First-principles data

* V3AlC2N2 in P-6m2: HSE theoretical electronic band gap 0.0 eV
* CuV2S6 in C2/m: MS0 theoretical electronic band gap 0.0 eV